(100)-oriented Ca₂Al₃ surface [Fdd2, no. 43], 7.6 Å slab by PBEsol → surface energy σ 0.90 J/m2
LaVO4 [I41/a], (001) surface, 8.9 Å film by WC (remark: doubtful: it includes the strain energy of another functional's geometry) → surface energy σ 0.74 J/m2
Zr2CuSi4 [Cmcm], (001) surface, 3.7 Å film by HSE06 (remark: doubtful: it includes the strain energy of another functional's geometry) → surface energy σ 1.61 J/m2
(100)-oriented Li₂CdSiS₄ surface [I4̄, no. 82], 14.0 Å slab by PET-OMAD-S+D3(BJ) (machine-learned potential) → surface energy σ 0.83 J/m2
(100)-oriented B₂NP surface [Pmn2₁, no. 31], 12.9 Å slab by r2SCAN → surface energy σ -0.08 J/m2
(101̄0)-oriented Mg₃La₃Au₂In surface [P6̄2m, no. 189], 6.5 Å slab by r2SCAN → surface energy σ 1.04 J/m2
(010)-oriented La₅Sn₂Ge surface [Pbam, no. 55], 12.7 Å slab by vdW-DF2 (remark: doubtful: it includes the strain energy of another functional's geometry) → surface energy σ 0.97 J/m2
(112̄0)-oriented ZnAlPS surface [R3m, no. 160], 9.6 Å slab by HSE06 → surface energy σ 0.73 J/m2
(010)-oriented FeAs₄ surface [C2/m, no. 12], 11.2 Å slab by PBEsol → surface energy σ 1.20 J/m2
(110)-oriented Li₂CaGe surface [Fm3̄m, no. 225], 6.9 Å slab by r²SCAN+D3(BJ)-ATM → surface energy σ 1.01 J/m2
(101̄1)-oriented TaPd₃ surface [P6₃/mmc, no. 194], 13.2 Å slab by r²SCAN+SOC → surface energy σ 2.15 J/m2
(101)-oriented TaCo₄Al₅ surface [P4/mmm, no. 123], 5.6 Å slab by vdW-DF (remark: doubtful: it includes the strain energy of another functional's geometry) → surface energy σ 2.35 J/m2
(010)-oriented Pd₂AsTe surface [P2₁/c, no. 14], 12.9 Å slab by AM05 (remark: doubtful: it includes the strain energy of another functional's geometry) → surface energy σ 0.86 J/m2
(010)-oriented orthorhombic ZnGeN₂ surface [Pna2₁, no. 33], 9.6 Å slab by LAK (remark: doubtful: it includes the strain energy of another functional's geometry) → surface energy σ 1.86 J/m2
(010)-oriented InGaPAs surface [Pmm2, no. 25], 6.1 Å slab by PBEsol → surface energy σ 0.72 J/m2
CdGaSbTe [R3m], (11-20) surface, 6.6 Å film by PET-OMAD-S (machine-learned potential) → surface energy σ 0.38 J/m2